Calculated properties

With PBE0-D3(BJ) on a saddle from the learned potential OrbMol-v2, we obtain for the gas-phase ligand-exchange reaction TaH2(CH3O)3 + SiH4 → TaH3(CH3O)2 + SiH3OCH3 (remark: not checked against measurements; DFT didn't confirm this saddle) a singlet transition-state energy without ZPE relative to the free reactants of 6.0 kJ mol⁻¹.

With r2SCAN+rVV10//rev-vdW-DF2, we obtain for the dissociation of adsorbed N2O into adsorbed NO and N on CH2CHCH2-precovered Ir(111) (2.9 CH2CHCH2 per nm²) (1.03 nm² cell) (remark: the same calculation in rev-vdW-DF2 missed its lab check on clean surfaces' barriers; the barrier may be far too high, as the path may not begin at the reactant's lowest pose) an activation energy (E_a) relative to the adsorbed reactant state of 0.77 eV, an activation barrier for the back reaction starting from separately adsorbed products of 1.95 eV, an E_a,app (from the gas-phase reactant) of -0.45 eV and a ΔE_TS relative to the clean surface (gas-phase reference for both) of -0.09 eV.